Simulation summary

We ran rev-vdW-DF2 on the reaction AlH(Cp)* → AlH* + (Cp)* on Al/Cu-terminated θ-CuAl2(101) (remark: DFT didn't follow the whole path) and found that its Al-C distance in the transition state (breaking bond) is 2.44 Å, its magnitude of the transition state's imaginary frequency (rigid slab) is 85 cm-1, its net Bader charge on the adsorbate in the transition state is -0.59 e and its zero-point correction to the forward barrier is -0.05 eV.
We ran rev-vdW-DF2 on the step Al(C2H5)* + H* ⟶ C2H6* + Al* on the mixed Al/Ru-terminated RuAl(110) slab and found that its Al-C distance in the transition state (breaking bond) is 2.71 Å, its C-H distance in the transition state (forming bond) is 1.49 Å, its magnitude of the transition state's imaginary frequency (rigid slab) is 899 cm-1, its net Bader charge on the adsorbate in the transition state is 0.76 e and its zero-point correction to the forward barrier is -0.05 eV.
We ran rev-vdW-DF2 on the reaction Al(CH3)2* → Al(CH3)* + CH3* on Al-terminated D023-ZrAl3(110) and found that its Al-C distance in the transition state (breaking bond) is 2.52 Å, its magnitude of the transition state's imaginary frequency (rigid slab) is 51 cm-1, its net Bader charge on the adsorbate in the transition state is -0.65 e and its zero-point correction to the forward barrier is -0.01 eV.